DFT results

one oxygen atom introduced into the amorphous Ta50Si20N30 structure, 1 cell, minimum-energy site, neighbor distances d(Ta) = 2.06, 2.16, 2.16, 2.17 Å, excl. ZPE; r2SCAN (remark: not checked against measurements; a most stable site has a host atom moved to another place, and a lower one may have been missed; a learned potential made the glass); absorption energy per atom at the most stable site relative to triplet-state O2 gas -3.87 eV
the gas-phase abstraction Ni(acac)2 + NH2 → Ni(CH3C(O)CHC(CH2)O)(acac) + NH3, acac: acetylacetonate; transition-state theory with Eckart tunneling on ωB97M-V//ωB97X-D3(BJ) (remark: not checked against measurements; a ground state's spin is unsure); log10 k_HPL at 100 °C (k in cm³/molecule/s) -17.2; log10 k_HPL at 200 °C (k in cm³/molecule/s) -16.6; log10 k_HPL at 300 °C (k in cm³/molecule/s) -16.2; log10 k_HPL at 400 °C (k in cm³/molecule/s) -15.8
bare CoSi2(111), ending in a Si-Co-Si trilayer, recoil ejection of Si from the surface, kick along the outward normal to the Si atom, which has 3 Si-Si and 3 Si-Co bonds to the surface and is outermost, 1.10 nm² cell at 0 K; r²SCAN molecular dynamics (remark: not checked against measurements; from the kinematics of one elastic head-on hit from behind, so not a sputtering threshold); minimum incident He ion energy to reach the recoil threshold 15.6 eV; minimum incident Ne ion energy to reach the recoil threshold 6.98 eV; minimum incident Ar ion energy to reach the recoil threshold 7.01 eV; minimum incident Kr ion energy to reach the recoil threshold 9.04 eV; minimum incident Xe ion energy to reach the recoil threshold 11.7 eV; min. e-beam energy for threshold recoil 80.6 keV
hexagonal GaN (space group P6_3mc), F substituting for N at a mixed (a+c) threading dislocation, 1/3⟨11-23⟩(1-100) slip system, dislocation line along [0001], lowest-energy core configuration found, 1 defect per 10.4 Å of dislocation length; r2SCAN (remark: this method missed its lab check in Si; may not be converged with the cell's size); dislocation binding energy of the defect with charge +2, positive if attractive 2.57 eV; dislocation binding energy of the defect with charge +1, positive if attractive 3.50 eV; dislocation binding energy of the defect with charge 0, positive if attractive 4.21 eV
(2×2) phase of fcc-site O on Pt(111) at 1/4 ML coverage, O atom (in C8H10O2Ru; bonded to C; the lower in binding energy of 2 such) of the adsorbed product of the step Ru(dmbd)(CO)3 → Ru(dmbd)(CO)2* + CO* (dmbd = 2,3-dimethylbutadiene), adsorption density 0.94 nm⁻²; r²SCAN on r²SCAN+rVV10 geometries (remark: the program warned about the relaxation's electronic state; the product may have lower forms); ground-state q_Bader(O) -1.14 e; final-state Bader charge of O, including the core-hole charge -0.73 e; adsorbate's uptake of Bader electrons in response to core ionisation (overstates the charge transfer) 0.82
tetragonal ordered In0.5Al0.5P (space group P-4m2), sodium interstitial (Na_i), atoms exchanged with reservoirs of the pure elements; HSE06 (remark: a lower state may be missing; not checked against measurements); defect formation energy at mid-gap 0.75 eV; energetically most favorable charge state, Fermi level halfway between VBM and CBM 1 e; formation energy at the VBM for charge state +1 -0.39 eV
a bilayer of ZrSSe (Se-Zr-S from the bottom) on GaSe midway between AbbA BaC and AbbA CbA stacking, sites lettered from the bottom, anions in capitals, strained to a common lattice; LDA (remark: not checked against measurements); stacking energy relative to AbbA BaC 3.52 meV per unit cell; interlayer spacing d (between the facing atomic planes) 3.099 Å; electrostatic potential jump from the vacuum below to the vacuum above -63.6 mV
2H-AlN, zinc–vacancy defect pair (Zn_Al–V_N), charge +1, spin 1/2, about Cs symmetry, nucleus: N with 4 Al at 1.84 to 1.92 Å, 1.84 Å from the atom with the most spin, mean of 2 alike; r²SCAN on HSE06 geometries (remark: in a test radical the isotropic part was over 25% off the all-electron value); ¹⁴N Fermi contact hyperfine constant 5.82 MHz; axial part b of the ¹⁴N hyperfine interaction (A∥ = a_iso + 2b) 1.39 MHz